Computed values

Within harmonic transition-state theory on r2SCAN+rVV10//rev-vdW-DF2, the reaction MoO(EtCp)* → MoO* + (EtCp)* on Mo(110) (remark: the same calculation in rev-vdW-DF2 missed its lab check on barriers; the saddle has no imaginary mode on a rigid slab) is found to have a log₁₀ of the forward rate constant kf (s⁻¹) at 200 °C of 3.0, a log₁₀ of the forward rate constant kf (s⁻¹) at 300 °C of 4.6, a log₁₀ of the forward rate constant kf (s⁻¹) at 400 °C of 5.8 and a common logarithm of the rate constant of the back reaction in s⁻¹ per site, at 300 °C and unit coverages of 8.5.
Within rev-vdW-DF2, Ru substituting for one Ti atom at a depth of 5.1 Å in Si/Ti-terminated Ti5Si3(0001) (remark: this method missed its lab check on pure metals) is found to have a Ru-for-Ti substitution energy vs. solid ruthenium and titanium of 0.68 eV.
Ir-site Co at the [1-10] symmetric tilt Σ3 (112) grain boundary in CsCl-type IrAl (1 solute atom per 0.88 nm²) was studied in r2SCAN (remark: not checked against measurements), where its Rice-Wang ΔW_sep per solute, most favorable free-surface site on either side of the fracture (< 0 embrittling) equals 0.44 eV, its segregation-induced change in ideal work of fracture per unit area, solute at its most stable site on either fracture surface equals 0.08 J m⁻² and its free-surface segregation energy ΔE_seg^FS in IrAl, relative to the solute on a substitutional bulk site, for the most stable site on either fracture surface (negative = segregation favored) equals 0.38 eV.
near-interface Al_In in an a-HfO2/a-In2O3 stack (a-In2O3 side of interface 1, d = 3.0 Å) was studied in TASK (remark: one site in one model; a metastable level in HSE06; the glass itself may hold the carrier; the same calculation in HSE06 missed its lab check), where its thermodynamic charge-state transition energy (+2/+1) measured from the valence band top of amorphous In2O3 equals 1.14 eV and its thermodynamic charge-state transition energy (+1/0) measured from the valence band top of amorphous In2O3 equals 0.40 eV.